Computed values

TaCoTe5 in #63 was studied in r2SCAN+rVV10 (remark: doubtful), where its average DOS within approximately ±0.4 eV of the Fermi level equals 0.480 states/eV per atom.
Sr4CdS5 in #139 was studied in DFT-PBEsol (remark: without LO-TO splitting), where its top zone-centre optical mode equals 320 1/cm.
Within HSE06+D3(BJ), C4H9NO2Se in P-1 is found to have a calculated band gap of 5.1 eV.
B5N2PAs2 in #160 was studied in DFT-PBEsol, where its heat of formation equals -0.1 eV per atom.
Within DFT-r2SCAN, LiCd2GaTe4 in #82 is found to have a C33 of 47.54 GPa, a C44 of 18.90 GPa, a Poisson's ratio (Voigt–Reuss–Hill average) of 0.315, a polycrystalline longitudinal sound velocity of 3.242 km s⁻¹, a polycrystalline shear wave velocity of 1.683 km s⁻¹ and an elastic Debye temperature θD of 176.3 K.
MnGa4 in #229 was studied in DFT-r2SCAN (remark: not the ground state), where its magnetic moment per atom equals 0.2 Bohr magnetons per atom.
Within DFT-HSE06, Au2CdSiSe4 in I-42m is found to have a CBM effective mass of 0.05 m_0.
quaternary Heusler TiFeCoAl was studied in AM05, where its V/N equals 12 Å³/atom.